First-principles data

1. CuAl2 (#140), rhodium replacing aluminum (Rh(Al)): PBEsol (remark: not checked against measurements) formation energy above that of the most favorable Rh site, at the Cu-rich extreme where the formation energy of a native defect falls to zero 0.48 eV, formation energy above that of the most favorable Rh site, at the Al-rich extreme where the formation energy of a native defect falls to zero 1.82 eV, formation energy relative to the most stable Rh site, at the midpoint of the chemical potential range 1.15 eV
2. CoSi2 (#225), rhodium in an interstitial position (Rh(i)): PBEsol (remark: not checked against measurements) formation energy above that of the most favorable Rh site, at the Co-rich extreme where the formation energy of a native defect falls to zero 0.11 eV, formation energy above that of the most favorable Rh site, at the Si-rich extreme where the formation energy of a native defect falls to zero 0.97 eV, formation energy relative to the most stable Rh site, at the midpoint of the chemical potential range 0.54 eV